DFT results

With DFT (r2SCAN), we obtain for interstitial Co in Pd5Cd2Tl (space group I4/mmm) a relaxation volume of one Co interstitial of 24.0 Å3 and a net cell magnetic moment change ΔM for one added Co atom of 2.3 Bohr magnetons.
Calculations on the Coᵢ defect in Hg₂Cd₂ZnTe₅ (space group I-4m2) with r2SCAN+rVV10 yield a relaxation volume of one Co interstitial of 10.2 Å3 and a net cell magnetic moment change ΔM for one added Co atom of 1.12 Bohr magnetons.
Calculations on the Coᵢ defect in MgCdZn₂Se₄ (space group I-42m) with r2SCAN+rVV10 yield a relaxation volume of one Co interstitial of 15.5 Å3 and a net cell magnetic moment change ΔM for one added Co atom of 1.07 Bohr magnetons.